Q: What does r2SCAN give for the W_i defect in rhombohedral AlLaO3 (No. 167) (remark: the guest may have taken a host atom's site)?
A: The shortest W–O bond length, q = +6 is 1.83 Å and the shortest W–O bond length, q = +5 is 1.90 Å.